Calculations on CmBr2F [No. 160] with r²SCAN+rVV10 yield a minimum Cm–F interatomic distance of 2.36 angstrom and a minimum Cm–Br interatomic distance of 3.05 angstrom.
Calculations on the Ti-Nb-Rh compound Ti3NbRh2 [No. 123] with r²SCAN yield a nearest-neighbour bond length d(Ti–Rh) of 2.66 angstrom and a nearest-neighbour bond length d(Ti–Nb) of 2.78 angstrom.
With r²SCAN+U, we obtain for manganese(II) chromate (MnCrO4) [No. 13] a nearest-neighbour bond length d(Cr–O) of 1.87 angstrom and a nearest-neighbour bond length d(Mn–O) of 1.89 angstrom.
Calculations on the Hf-Co-Ru compound Hf6CoRu5 [No. 71] with r²SCAN yield a nearest-neighbour bond length d(Hf–Co) of 2.78 angstrom and a nearest-neighbour bond length d(Hf–Ru) of 2.79 angstrom.
Calculations on Mg2Ti2Rh3 [R-3m] with r²SCAN yield a nearest-neighbour bond length d(Ti–Rh) of 2.51 angstrom and a nearest-neighbour bond length d(Mg–Rh) of 2.76 angstrom.
Calculations on LiCoS4 [P21/c] with r²SCAN yield a nearest-neighbour S–S distance of 2.05 angstrom, a nearest-neighbour bond length d(Co–S) of 2.24 angstrom and a nearest-neighbour bond length d(Li–S) of 2.49 angstrom.
With r²SCAN, we obtain for the Mg-Ag-Al compound Mg3Ag2Al4 [No. 12] a nearest-neighbour bond length d(Ag–Al) of 2.64 angstrom, a nearest-neighbour Al–Al distance of 2.68 angstrom and a nearest-neighbour bond length d(Mg–Ag) of 2.84 angstrom.
With r²SCAN+rVV10, we obtain for C16H10Cl2N2O4 [No. 14] a nearest-neighbour bond length d(H–N) of 1.06 angstrom, a nearest-neighbour bond length d(C–H) of 1.08 angstrom, a nearest-neighbour bond length d(C–O) of 1.24 angstrom, a nearest-neighbour C–C distance of 1.38 angstrom and a nearest-neighbour bond length d(C–Cl) of 1.74 angstrom.
Calculations on scandium nickel antimonide (Sc5Ni2Sb) [No. 140] with r²SCAN yield a nearest-neighbour Ni–Ni distance of 2.66 angstrom, a nearest-neighbour bond length d(Sc–Ni) of 2.67 angstrom and a nearest-neighbour bond length d(Sc–Sb) of 3.04 angstrom.
With r²SCAN, we obtain for Ge1 S2 Se3 Y6 [No. 12] a nearest-neighbour bond length d(Y–Ge) of 2.79 angstrom, a nearest-neighbour bond length d(Y–S) of 2.79 angstrom and a nearest-neighbour bond length d(Y–Se) of 2.93 angstrom.
With r²SCAN, we obtain for iron copper antimonide (Fe3CuSb8) [No. 10] a nearest-neighbour bond length d(Fe–Sb) of 2.53 angstrom and a nearest-neighbour bond length d(Cu–Sb) of 2.67 angstrom.
With r²SCAN, we obtain for Bi2 Ge1 Zr5 [No. 55] a nearest-neighbour bond length d(Zr–Ge) of 2.60 angstrom and a nearest-neighbour bond length d(Zr–Bi) of 2.99 angstrom.